First-principles data

With B2GP-PLYP-D3(BJ)//ωB97X-D3(BJ), we obtain for the formation of the CH2F⁺/O⁻ ion pair in electron collisions with free CH2FO molecules (parent molecule: fluoromethoxy radical) (remark: not checked against measurements) a thermodynamic energy threshold E_thr at 0 K of 11.87 eV. With PBE0-D3(BJ)//ωB97X-D3(BJ), we obtain for dissociative electron attachment to gas-phase SbO(OH) yielding Sb(OH)⁻ + O (remark: not checked against measurements) a thermodynamic energy threshold E_thr at 0 K of 3.56 eV. Calculations on the gas-phase ion-pair formation e⁻ + PhOMe → OPh⁻ + CH3⁺ + e⁻ (parent molecule: anisole) with B2GP-PLYP-D3(BJ)//ωB97X-D3(BJ) (remark: not checked against measurements) yield a thermodynamic energy threshold E_thr at 0 K of 10.20 eV. Calculations on the gas-phase dissociative ionization e⁻ + GaMe(OMe)2 → GaMe(OMe)⁺ + OCH3 + 2 e⁻ with r2SCAN-D4//ωB97X-D3(BJ) (remark: not checked against measurements) yield a thermodynamic energy threshold E_thr at 0 K of 10.29 eV. With PBE0-D3(BJ)//ωB97X-D3(BJ), we obtain for electron-impact ion-pair formation from gas-phase Si(CF3)Cl3 producing SiCl3⁻ and CF3⁺ (remark: not checked against measurements) a thermodynamic energy threshold E_thr at 0 K of 9.66 eV. With PBE0-D3(BJ)//ωB97X-D3(BJ), we obtain for the gas-phase dissociative ionization e⁻ + MoCpF2 → MoCpF + F⁺ + 2 e⁻ (remark: not checked against measurements; a ground state's spin is unsure) a thermodynamic energy threshold E_thr at 0 K of 22.17 eV. Calculations on the ZrH3⁺ + Cl + 2e⁻ channel in electron ionization of gaseous ZrH3Cl with ωB97M-V//ωB97X-D3(BJ) (remark: not checked against measurements) yield a thermodynamic energy threshold E_thr at 0 K of 12.68 eV. Calculations on neutral loss of SH on electron ionization of gaseous Sc(SH)2 (products: Sc(SH)⁺ + SH + 2 e⁻) with r2SCAN-D4//ωB97X-D3(BJ) (remark: not checked against measurements) yield a thermodynamic energy threshold E_thr at 0 K of 10.08 eV. With B2GP-PLYP-D3(BJ)//ωB97X-D3(BJ), we obtain for dissociative ionization of gaseous GeH2(CF3) by electron impact to give GeH2 + CF3⁺ + 2 e⁻ (remark: not checked against measurements) a thermodynamic energy threshold E_thr at 0 K of 11.15 eV. With r2SCAN-D4//ωB97X-D3(BJ), we obtain for the appearance of F⁺ from gaseous CoF2(NH2) under electron impact (co-products: CoF(NH2) + 2 e⁻) (remark: not checked against measurements; an electronic state is unsure) a thermodynamic energy threshold E_thr at 0 K of 21.40 eV. Calculations on the formation of the HfHF⁺/F⁻ ion pair in electron collisions with free HfHF2 molecules with B2GP-PLYP-D3(BJ)//ωB97X-D3(BJ) (remark: not checked against measurements) yield a thermodynamic energy threshold E_thr at 0 K of 10.84 eV. With PBE0-D3(BJ)//ωB97X-D3(BJ), we obtain for the appearance of I⁺ from gaseous SnBr2I under electron impact (co-products: SnBr2 + 2 e⁻) (remark: not checked against measurements) a thermodynamic energy threshold E_thr at 0 K of 11.36 eV.